Calculated properties

Q: What does ωB97M-V//ωB97X-D3(BJ) give for gaseous Ir(C2H4) (name: (ethylene)iridium) (remark: not checked against measurements; unsure, as CCSD(T) disagrees; a ground state's spin is unsure; spin-contaminated)?
A: The adiabatic electron affinity E_ea is 0.48 eV and the first VDE of the corresponding monoanion is 0.48 eV.

Task: estimate the ωB97M-V//ωB97X-D3(BJ) result for gaseous GeMe2(O2CH) (name: (formato)dimethylgermanium) (remark: not checked against measurements).
Answer: AEA (anion rearranges) 2.12 eV

Q: What does CCSD(T)//ωB97X-D3(BJ) give for gaseous Al(O2CH) (name: (formato)aluminium) (remark: not checked against measurements; the ion is at best metastable)?
A: The AEA (anion rearranges) is 0.11 eV and the vertical detachment energy of the rearranged negative ion is 0.53 eV.

Q: What does ωB97M-V//ωB97X-D3(BJ) give for gaseous Si(nPr)Cl (name: chloro(propyl)silicon)?
A: The adiabatic electron affinity E_ea is 0.82 eV.

Q: What does PBE0-D3(BJ)//ωB97X-D3(BJ) give for gaseous (CF3)2CHOH (name: hexafluoroisopropanol) (remark: not checked against measurements)?
A: The AEA (anion rearranges) is 0.31 eV and the vertical detachment energy of the rearranged negative ion is 4.39 eV.

Task: estimate the r²SCAN-D4//ωB97X-D3(BJ) result for gaseous WOF (name: fluorooxotungsten) (remark: not checked against measurements; a ground state's spin is unsure).
Answer: adiabatic electron affinity E_ea 1.44 eV and first VDE of the corresponding monoanion 1.58 eV

Q: What does r²SCAN-D4//ωB97X-D3(BJ) give for gaseous HfCpF3 (name: (cyclopentadienyl)trifluorohafnium) (remark: not checked against measurements; the ion is at best metastable; a dipole-bound anion wouldn't show in this basis)?
A: The adiabatic electron affinity E_ea is -0.06 eV.

Task: estimate the B2GP-PLYP-D3(BJ)//ωB97X-D3(BJ) result for gaseous SiH(NsBu2) (name: (di-sec-butylamido)hydridosilicon) (remark: not checked against measurements; more diffuse functions might bind the anion more).
Answer: adiabatic electron affinity E_ea 0.06 eV and first VDE of the corresponding monoanion 0.18 eV

Task: estimate the CCSD(T)//ωB97X-D3(BJ) result for gaseous Li(OAc) (name: (acetato)lithium) (remark: not checked against measurements; more diffuse functions might bind the anion more).
Answer: adiabatic electron affinity E_ea 0.17 eV and first VDE of the corresponding monoanion 0.19 eV

Q: What does B2GP-PLYP-D3(BJ)//ωB97X-D3(BJ) give for gaseous GaHEt2 (name: diethylhydridogallium) (remark: not checked against measurements; the ion is at best metastable)?
A: The adiabatic electron affinity E_ea is -0.02 eV and the first VDE of the corresponding monoanion is 0.70 eV.

Q: What does PBE0-D3(BJ)//ωB97X-D3(BJ) give for gaseous As4 (name: tetraarsenic) (remark: not checked against measurements)?
A: The adiabatic electron affinity E_ea is 0.40 eV and the first VDE of the corresponding monoanion is 1.37 eV.

Q: What does ωB97M-V//ωB97X-D3(BJ) give for gaseous Hf(OEt)4 (name: tetraethoxohafnium) (remark: not checked against measurements; the ion is at best metastable)?
A: The adiabatic electron affinity E_ea is -0.73 eV and the first VDE of the corresponding monoanion is 1.13 eV.